First-principles data

- Ag2Na3F4Br (Cm, no. 8): optB86b-vdW (remark: doubtful: it includes the strain energy of another functional's geometry) mixing energy relative to Ag5F4Br and Na5F4Br in the I4/m structure 12.44 meV atom⁻¹
- Ag3Na2F4Br (Cm, no. 8): hybrid DFT (HSE06) (remark: doubtful: the cell and its end members may not have kept one structure) mixing energy relative to Ag5F4Br and Na5F4Br in the I4/m structure -2.750 meV atom⁻¹
- Na4AgF4Br (Cm): DFT-PBEsol (remark: doubtful: the cell and its end members may not have kept one structure) mixing energy relative to Ag5F4Br and Na5F4Br in the I4/m structure 0.025 meV atom⁻¹